* Y₂Cu₂Se (P6̄m2, #187): r2SCAN meta-GGA unit-cell edge length a 4.031 Å, lattice parameter c 7.608 Å, mass density 5.954 g/cc, ⟨dNN⟩ 2.732 Å, mean separation ⟨d⟩ between selenium and its 6 closest neighbors 3.020 Å
* NbCo2Ga (Fm-3m), In substituting for Ga, 1 in 8: r2SCAN meta-GGA unit-cell edge length a 5.952 Å, avg. dopant–NN distance (8 neighbors) 2.635 Å, ΔV_atom/V_atom 1.441 %
* Ba2Bi (I4/mmm): r2SCAN meta-GGA unit-cell edge length a 5.320 Å, lattice parameter c 19.27 Å
* rhombohedral nickel carbide: r2SCAN meta-GGA unit-cell edge length a 4.551 Å, lattice parameter c 12.82 Å [experiment: a = 4.553, c = 12.92 Å (rhombohedral, hexagonal axes)]
* PbO₂ (lead dioxide) (Pnma, #62): r2SCAN meta-GGA unit-cell edge length a 8.101 Å, b-axis lattice constant 3.521 Å, lattice parameter c 5.642 Å
* Zr₂C (dizirconium carbide) (R3̄m, #166): r2SCAN meta-GGA unit-cell edge length a 3.339 Å, lattice parameter c 16.16 Å, mass density 6.209 g/cc, ⟨dNN⟩ 2.299 Å, min. internuclear distance 2.299 Å
* hexagonal mercuric oxide, As_O defect, 1-in-12 replacement: r2SCAN+D3(BJ) unit-cell edge length a 3.628 Å, lattice parameter c 8.836 Å, avg. dopant–NN distance (2 neighbors) 2.429 Å, ΔV_atom/V_atom 5.719 %
* InGaAl₄As₆ (P3m1, #156), P_As defect (site 1 of 6), 1-in-24 replacement: r2SCAN meta-GGA unit-cell edge length a 4.045 Å, lattice parameter c 20.01 Å, avg. dopant–NN distance (4 neighbors) 2.413 Å, ΔV_atom/V_atom -0.457 %
* P2S5 (C2/c): r2SCAN+D3(BJ) unit-cell edge length a 12.12 Å, b-axis lattice constant 6.321 Å, lattice parameter c 9.347 Å
* Sc₅SiSe₄ (I4/m, #87): r2SCAN meta-GGA unit-cell edge length a 8.668 Å, lattice parameter c 5.451 Å, mass density 4.612 g/cc, ⟨dNN⟩ 2.667 Å, mean separation ⟨d⟩ between selenium and its 6 closest neighbors 2.761 Å
* Sr₃PdP₄ (Immm, #71), Ba_Sr defect (8-fold site), 1-in-12 replacement: r2SCAN meta-GGA unit-cell edge length a 4.730 Å, b-axis lattice constant 5.492 Å, lattice parameter c 15.29 Å, avg. dopant–NN distance (8 neighbors) 3.235 Å, ΔV_atom/V_atom 0.978 %
* L12 FePd₃, Rh_Fe defect, 1-in-8 replacement: DFT (PBEsol) unit-cell edge length a 3.831 Å, avg. dopant–NN distance (12 neighbors) 2.728 Å, ΔV_atom/V_atom 0.391 %